First-principles data

| Compound | Theory | Remark | Interfacial work of separation [J/m^2] |
|---|---|---|---|
| P63/mmc Ti2AlN(0001) on I41/amd TiO2(101) | r2SCAN+rVV10 | this method failed a lab check: work of separation | 3.15 |